DFT results

| Formula | Symmetry | Theory | Result |
|---|---|---|---|
| orthorhombic Ca2Zn5Si | Cmcm | r2SCAN meta-GGA | interband contribution to ε2 at 3 eV 9.6; interband contribution to ε2 at 5 eV 5.4 |
| tetragonal Ta4Nb4Tc | I4/mmm | r2SCAN meta-GGA | interband contribution to ε2 at 3 eV 21; interband contribution to ε2 at 5 eV 18 |
| tetragonal Ti2Mn2CoIrGe2 | P-4m2 | r2SCAN meta-GGA | interband contribution to ε2 at 0.5 eV 4.3; interband contribution to ε2 at 0.75 eV 4.9; interband contribution to ε2 at 1 eV 6.6; interband contribution to ε2 at 1.25 eV 11; interband contribution to ε2 at 1.5 eV 16; interband contribution to ε2 at 2 eV 28 |
| monoclinic Ag3In | C2/m | r2SCAN meta-GGA | interband contribution to ε2 at 3 eV 5.9; interband contribution to ε2 at 5 eV 3.1 |
| tetragonal BaB2C2 | P4/mbm | r2SCAN meta-GGA | interband contribution to ε2 at 0.5 eV 5.4; interband contribution to ε2 at 0.75 eV 7.3; interband contribution to ε2 at 1 eV 12; interband contribution to ε2 at 1.25 eV 13; interband contribution to ε2 at 1.5 eV 9.3; interband contribution to ε2 at 2 eV 4.3 |
| monoclinic Nb2Cr3B4 | P21/c | r2SCAN meta-GGA | interband contribution to ε2 at 0.5 eV 104; interband contribution to ε2 at 0.75 eV 64; interband contribution to ε2 at 1 eV 42; interband contribution to ε2 at 1.25 eV 32; interband contribution to ε2 at 1.5 eV 27; interband contribution to ε2 at 2 eV 20 |
| monoclinic Au6AlGe2 | C2/m | r2SCAN meta-GGA | interband contribution to ε2 at 0.5 eV 103; interband contribution to ε2 at 0.75 eV 69; interband contribution to ε2 at 1 eV 55; interband contribution to ε2 at 1.25 eV 37; interband contribution to ε2 at 1.5 eV 30; interband contribution to ε2 at 2 eV 22 |
| orthorhombic Pt2Sb | Aea2 | r2SCAN meta-GGA | interband contribution to ε2 at 0.5 eV 84; interband contribution to ε2 at 0.75 eV 53; interband contribution to ε2 at 1 eV 40; interband contribution to ε2 at 1.25 eV 35; interband contribution to ε2 at 1.5 eV 31; interband contribution to ε2 at 2 eV 27 |